At the r²SCAN+rVV10 level, CrAsSe3 (Pnma) shows a magnetic transition temperature (MFA) of 244 K, a θCW of 244 K and an energy span of the magnon dispersion of 65 meV. According to r²SCAN, Y3Pd2Zn3 (P-62m) has an absorptive part of the interband relative permittivity at 3 eV of 9.8 and an absorptive part of the interband relative permittivity at 5 eV of 6.8. According to r²SCAN+U, CoMn(PO4)2 (P21/m) has an elastic tensor component C46 of 9.5 GPa. According to r²SCAN, HfPdAgIn (F-43m) has an absorptive part of the interband relative permittivity at 0.5 eV of 19, an absorptive part of the interband relative permittivity at 0.75 eV of 19, an absorptive part of the interband relative permittivity at 1 eV of 23, an absorptive part of the interband relative permittivity at 1.25 eV of 30, an absorptive part of the interband relative permittivity at 1.5 eV of 25 and an absorptive part of the interband relative permittivity at 2 eV of 12. At the r²SCAN+rVV10 level, Sb2TeSe2 (R-3m) shows a Se-site Vzz of -6.44 ×10²¹ V/m² and an asymmetry parameter η of the Se EFG tensor of 0.00. According to r²SCAN, Sc5CoIr4 (P4/mmm) has a Sc–Co nearest-neighbor distance of 2.74 Å and a Sc–Ir nearest-neighbor distance of 2.78 Å. At the r²SCAN+rVV10 level, Tl3UTe4 (P2/c) shows an average Tl Bader charge of 0.46 e, an average U Bader charge of 1.71 e and an average Te Bader charge of -0.77 e. At the r²SCAN+rVV10 level, Ni2PdSe6 (C2/m) shows a Ni 3d PDOS per atom integrated over occupied states of 8.6, a band center ε_3d − EF of occupied Ni states of -2.84 eV, a Pd 4d PDOS per atom integrated over occupied states of 8.8, a band center ε_4d − EF of occupied Pd states of -4.03 eV, a Se 4p PDOS per atom integrated over occupied states of 4.3 and a band center ε_4p − EF of occupied Se states of -3.74 eV.